Calculated properties

Calculations on NaInSe2 (R-3m) (at 300 K) with r2SCAN meta-GGA yield a frequency below which heat is carried in 100 nm grains (50%) of 72 cm-1 and a frequency below which heat is carried in 100 nm grains (90%) of 147 cm-1.
With r²SCAN+rVV10, we obtain for Cs2CaThTe4 (P2/m, No. 10) (at a temperature of 300 K) a lattice thermal conductivity within one 100 nm grain (a) of 0.98 W/(m K), a lattice thermal conductivity within one 100 nm grain (b) of 1.3 W/(m K) and a lattice thermal conductivity within one 100 nm grain (c) of 1.1 W/(m K).
Calculations on orthorhombic zinc germanium dinitride with r2SCAN meta-GGA yield a highest polar longitudinal frequency of 822 cm-1.
Calculations on Cd5ZnO6 (C2/m, No. 12) with HSE06 with spin–orbit coupling yield a undoped conductivity over relaxation time (600 K) of 0.00063 ×10¹⁸ per Ω m s and a undoped conductivity over relaxation time (900 K) of 0.032 ×10¹⁸ per Ω m s.
Calculations on holes in defect spinel Zn2Ti3O8 with HSE06 with spin–orbit coupling yield a Seebeck coefficient at 300 K (doping 1e+18 per cm³) of 714 μV/K, a Seebeck coefficient at 300 K (doping 1e+19 per cm³) of 516 μV/K, a Seebeck coefficient at 300 K (doping 1e+20 per cm³) of 319 μV/K and a Seebeck coefficient at 300 K (doping 1e+21 per cm³) of 131 μV/K.
Calculations on Ca2LaNbO6 (R3, No. 146) (at a temperature of 300 K) with r2SCAN meta-GGA yield a cubic forces at classical thermal displacements percent of harmonic of 17, a four phonon percent of heat carrying phonons scattering of 4 and a tunnelling percent of conductivity of 11.
Calculations on CsSnSe2S (P-1, No. 2) (at a temperature of 300 K) with r²SCAN+rVV10 yield a median speed (heat carriers along the worst direction) of 0.89 km/s and a median lifetime (heat carriers along the worst direction) of 13 ps.
With r²SCAN+rVV10 and r²SCAN, we obtain for SrAs (P-62m, No. 189) (remark: signs depend on the cell's orientation) a piezoelectric stress coefficient (e11) of -0.06 C/m².